Calculated properties

## Cs₃RbSr₂Ca₂As₄ in Fmm2
HSE results
remark: doubtful: it includes the strain energy of another functional's geometry
excess enthalpy over a mechanical mixture of P4̄m2 Rb₂SrCaAs₂ and P4̄m2 Cs₂SrCaAs₂: 1.412 meV atom⁻¹